Within r2SCAN meta-GGA, Ca2MgPd4Ge3 (space group P-4m2) is found to have a dNN(Pd–Ge) of 2.45 Å, a dNN(Mg–Pd) of 2.60 Å and a dNN(Ca–Ge) of 3.23 Å.
Within r2SCAN + spin-orbit coupling, C12H12BiBr3N2 (space group P-1) is found to have a spin splitting ΔEVB of 0.00 meV, a k-linear spin-splitting coefficient of the valence band of 0.00 eV Å, a spin-splitting energy ΔE (CB) of 0.00 meV and a spin-splitting coefficient α for conduction electrons of 0.00 eV Å.